First-principles data

We ran r²SCAN on an H atom (neighbours Zn at 1.67 Å (which has 3 O), Zn at 1.70 Å (3 O); nearest O at 2.47 and 2.49 Å) at an O vacancy holding one H (charge 0; as H on metal; the missing O was bonded to 2 Ga and 2 Zn; nearest metals Zn at 1.7 Å, Zn at 2.0 Å, Ga at 2.2 Å, Ga at 2.4 Å and Zn at 3.4 Å) in glassy InGaZnO4 (remark: not checked against measurements; a learned potential made the glass; this form is never the stable one in HSE06) and found that its isotropic ¹H HFCC is 13.5 MHz, its ¹H hyperfine coupling tensor principal component (smallest in magnitude) is 12.1 MHz, its intermediate-magnitude principal value of the ¹H hyperfine tensor is 12.9 MHz and its ¹H HFCC (largest-magnitude principal component) is 15.5 MHz.

When ZrB2 (space group P6/mmm) (AlB2-type structure, in tension along [2-1-10], other stresses relaxed) is calculated with r²SCAN, the length of the most stretched B–B bond at 0% tensile strain is 1.829 angstrom, the length of the most stretched B–B bond at 1% tensile strain is 1.843 angstrom, the length of the most stretched B–B bond at 2.5% tensile strain is 1.866 angstrom, the length of the most stretched B–B bond at 5% tensile strain is 1.905 angstrom, the length of the most stretched B–B bond at 7.5% tensile strain is 1.945 angstrom and the length of the most stretched B–B bond at 10% tensile strain is 1.986 angstrom.

When the band of the Si-N stretch of NH2 bonded to Hf and Si (the higher in wavenumber of 2 such; 3 modes per cell) at the reacting site after the step N-H* + HfBr4 → N-HfBr3* + HBr on β-Si3N4(0001) with 6.0 NH2 and 6.0 NH per nm² (1.5 nm² cell) is calculated with GGA-PBEsol (remark: not checked against measurements; the product may have lower forms), the infrared band strength per cell for out-of-plane polarisation is 73 km/mol.

When 2 B_Mg + 1 V_Mg in 16-formula-unit rock-salt MgO (lowest arrangement found, stress-free, space group Fmm2) is calculated with r2SCAN+rVV10 (remark: not checked against measurements), the theoretical electronic band gap is 5.12 eV.